Calculated properties

copper germanium telluride(1 0 0) slab (Imm2)
functional: r2SCAN+rVV10
surface energy: 0.50 J/m²

SnZrF6 (P2/c)
functional: r2SCAN
formation energy: -3.45 eV per atom

Ni4La2GeSb3(1 1 2) slab (P4mm), NM calculation
functional: r2SCAN
surface energy: 0.90 J/m²

ordered Hf0.5Zr0.5N (R-3m), interstitial oxygen
functional: PBEsol
binding energy of one added O atom: 0.45 eV
volume that one added O atom takes up: 10.9 Å³
change of the cell's net moment with one O atom added: 0.00 μB

Co3Ti2Zr(1 0 2) slab (P4/mmm)
functional: r2SCAN
surface energy: 2.34 J/m²

Hf5YN4 (C2/m)
functional: r2SCAN
magnetic moment: 0.00 μB per atom

MoIn6O12 (R-3)
functional: r2SCAN
density: 6.94 g/cm³
energy above competing phases: 32 meV/atom
cohesive energy: 4.72 eV/atom

ordered Hg0.75Zn0.25Te(1 1 0) slab (I-42m)
functional: HSE06, as a correction to r2SCAN+rVV10
ionisation energy by HSE06: 5.27 eV
electron affinity by HSE06: 4.67 eV

Ga4Mn3(1 1 -2) slab (C2/m)
functional: r2SCAN
adsorption energy of whole NH3 in r2SCAN: -0.98 eV

GaInS3 (Cmc21)
functional: r2SCAN
bulk modulus: 27 GPa

Al5Ni2Ta (I4/mmm), compare: mixture
functional: BEEF-vdW against the same mixture relaxed again
energy in BEEF-vdW above the mixture of its competing phases: 37 meV per atom

Sn5Co3Si (C2/m)
functional: r2SCAN
mean energy of a set of vacancies: 1.22 eV

Tl2KBSe3(1 0 -1) slab (P21/m)
functional: r2SCAN+rVV10
ionization energy: 4.40 eV

GaLaSr2O5 (Pna21)
functional: r2SCAN
bulk modulus: 78 GPa

ZnPd6La2 (P-3m1)
functional: r2SCAN
magnetic moment: 0.00 μB per atom

MnNiP2O7 (C2)
functional: r2SCAN+U
largest atomic moment: 4.24 μB
magnetisation: 0.00 T
lead of parallel spins over the best other order: -3 meV per magnetic atom

Fe3Al2Ge (P63/mmc), (20-23) surface
functional: r2SCAN+rVV10
surface energy: 1.91 J/m²

ullmannite-type PdSbS
functional: r2SCAN
magnetic moment: 0.00 μB per atom

potassium hafnium fluoride (Fm-3m)
functional: r2SCAN
bulk modulus: 18 GPa

CrGa15Cu16Se24S8 (P1)
functional: HSE06
calculated band gap: 0.77 eV

MnNi4Al3 (R-3m)
functional: r2SCAN
remark: the magnetic order is undecided
largest atomic moment: 3.63 μB
magnetisation: 0.00 T
size of the spin polarisation at Fermi level: 0.00 %
lead of parallel spins over the best other order: -6 meV per magnetic atom

Pd5Te6(1 1 0) slab (C2/m)
functional: RPA, on RPBE's structures
remark: relaxed again to an a axis 17% longer than its try's
adsorption energy of H in the RPA: 0.37 eV

Eu7GdEr8Te16 (R-3m)
functional: r2SCAN+rVV10
volume: 30.2 Å³ per atom

Ta15Sr8SbO48(0 1 0) slab (P1)
functional: r2SCAN
surface energy: 1.36 J/m²